{"compound": "F-terminated bixbyite In₂O₃(111) (3.4 F nm⁻²)", "system": "top In atom (originally bonded to 3 O and 3 F) carrying 1 HCOO (the surface has 1 F fewer), 1.78 nm² cell", "method": "r2SCAN+rVV10", "remark": "a state may be metastable", "q_Bader(In) [e]": 2.00, "total ligand charge from Bader analysis [e]": -0.69, "outward atomic displacement of In [Å]": -0.04, "smallest bond length linking the indium atom to the surface [Å]": 2.09, "remaining back-bond count of the In atom to the surface": 5}